When a surface Mg atom (bonded to 5 O; 2.2 Å below the adsorbate-free surface's top heavy atom) beside reacted NF3 (split into FN (on Mg and O) and 2 × F (on Mg)) on bare MgO(100) (coverage 0.71 per nm²) is calculated with r2SCAN ΔSCF on r2SCAN+rVV10 geometries (remark: its lab check passed, but had no case like this; other products may be lower), the Mg 2p3/2 BE shift from the substrate signal is 0.50 eV, the initial-state part of BE(Mg 2p3/2) − BE(substrate Mg 2p3/2) is 0.50 eV and the final-state term of ΔEB(Mg 2p3/2) relative to the substrate peak is 0.00 eV.
When a Mg atom (in C5H5Mg; bonded to 5 C, and to 4 Cu of the surface) of reacted MgCp2 (split into C5H5Mg (on Cu) and C5H5 (on Cu)) on bare Cu(100) surface (surface coverage 0.99 nm⁻²) is calculated with RPBE ΔSCF on r2SCAN+rVV10 geometries (remark: not checked against measurements; other products may be lower), the core-level Mg 2p3/2 binding-energy shift (relative to Mg bonded to 10 C in gaseous MgCp2, after adding the adsorbate-free surface's work function) is -2.29 eV.
When a Mg atom (in C5H5Mg; bonded to 5 C, and to Ge of the surface) of the adsorbed product of the step Ge-H* + MgCp2 → Ge-Mg(C5H5)* + CpH on H/Ge(100)-(2×1) (1 ML, one H per dimer atom) (surface coverage 0.78 nm⁻²) is calculated with r2SCAN ΔSCF on r2SCAN+rVV10 geometries (remark: not checked against measurements; the product may have lower forms), the chemical shift of the Mg 2p3/2 binding energy relative to Mg bonded to 10 C in gaseous MgCp2 is -1.30 eV, the initial-state part of the Mg 2p3/2 shift (relative to Mg bonded to 10 C in gaseous MgCp2) is 0.80 eV and the final-state (screening) part of the Mg 2p3/2 shift (relative to Mg bonded to 10 C in gaseous MgCp2) is -2.10 eV.